First-principles data

DFT-LDA gives delafossite CuYO2 in R-3m (under +4.5% shear between [11-20] and [1-100]) a calculated energy gap of 2.57 eV. Experimentally, unstrained CuYO2 (phase not stated) has an optical gap of 3.5 eV.
HSE predicts that bct Si in I4/mmm (+1.5% uniaxial strain along [001]) (remark: doubtful) has a calculated minimum vertical band gap of 0.688 eV. Measurements on unstrained Si (Fd-3m) find a smallest direct gap of 3.48 eV.